DFT results

Formula  Case  Theory  Remark  Result
α-cristobalite SiO$_{2}$(101) surface with a single-silanol density of 4.9 nm⁻²  reaction O-SiH(NMe2)2* + H2O → O-SiH(NMe2)(OH)* + HNMe2 (co-reactant's ligand exchange; following O-H* + SiH(NMe2)3 → O-SiH(NMe2)2* + HNMe2; the grafted Si is bonded to one O of the surface), surface supercell of 1.63 nm²  HSE06-D3(BJ)//r2SCAN+rVV10  r2SCAN+rVV10 missed its lab check on barriers; a higher saddle may lie on the way  energy barrier measured from the adsorbed state 1.00 eV; relative energy of the transition state (zero = separated reactants) 0.26 eV
H-terminated Si(100)-(2×1), one H per surface dimer atom  reaction Ru(tmm)(CO)3 → Ru(tmm)(CO)2* + CO (Ru(tmm)(CO)3 = tricarbonyl(trimethylenemethane)ruthenium), supercell area of 1.18 nm²  ωB97M-V//r2SCAN+rVV10  r2SCAN+rVV10 missed its lab check on barriers  reaction barrier from the adsorbed state 1.62 eV; ΔE$_{TS}$ (vs. separated reactants) 1.13 eV